First-principles data

According to r²SCAN, Ga on the Zn site (site 1 of 2) in ordered Cd0.2Zn0.8O in I-4m2 (1 in 20) has a lattice constant a of 3.278 Å, a lattice constant c of 23.49 Å, a mean distance from the doped site to its 4 nearest neighbours of 1.870 Å and a change in volume per atom of 0.286 %.

According to r²SCAN, CaGaAlS4 in C2/c has a lattice constant a of 7.548 Å, a lattice constant b of 11.31 Å and a lattice constant c of 7.468 Å.